compound  case  functional  remark  optical effective mass along c (undoped host with as many electrons in rigid bands) [m_e]  optical effective mass perpendicular to c (undoped host with as many electrons in rigid bands) [m_e]
Si-doped GaAlAs₂ (P-4m2, 3.12% of Al sites substituted, 3.4×10²⁰ cm⁻³)  ordered alloy, periodic dopants in charge state q = 0, undoped lattice parameters from r2SCAN, w/o SOC  LAK on r2SCAN geometries  the same calculation in HSE06 missed its lab check  0.362  0.290
substitutionally Cl-doped Zn₂SnO₄ (P₄₁₂₂) (3.12% of O sites, 1.5×10²¹ cm⁻³)  neutral dopants in a periodic cell, adjacent to 3 Zn and 1 Sn, pure-host r2SCAN lattice, point group 1 at the site, spin-orbit coupling excluded  TASK on r2SCAN geometries  the same calculation in HSE06 missed its lab check  0.482  0.489